VASP (HSE06 single points, Freysoldt) run on HfO₂:Sn (2 nm, uncomplexed Sn) on SiO₂ (1.6 nm) with dipole = +0.3 V finished: binding energy E_bind = 0.000 eV, log₁₀ ΔVGS(th) (mV) = -0.678, log₁₀ JG (A cm⁻²) = -4.68, log10 of the RTN magnitude in µV = 1.90